compound, space group, case, method, remark, formation energy E_f [eV]
Sr3As2O8, R-3m, "neutral O vacancy (3-fold site), 52-atom cell, from the pure elements", SCAN, doubtful: it includes the strain energy of another functional's geometry, 3.1
HfTiSi2, No. 26, "neutral H at an interstitial site, 32-atom cell, μi = μi(pure element)", rSCAN, doubtful: it includes the strain energy of another functional's geometry, 0.2